formula  space group  case  functional  remark  result
Li₃AlN₂ (lithium aluminum nitride)  Ia3̄  point defect V_N, site 8a: 0 0 0  r²SCAN with HSE06 band edges  -  number of unpaired spins in charge state +3 0.00; number of unpaired spins in charge state +2 1; number of unpaired spins in charge state +1 0.00; number of unpaired spins in charge state 0 1
ferroelectric orthorhombic zirconium oxide  -  point defect Ce_Zr  r²SCAN with HSE06 band edges  further charges may be stable  number of unpaired spins in charge state 0 0.00; number of unpaired spins in charge state -1 1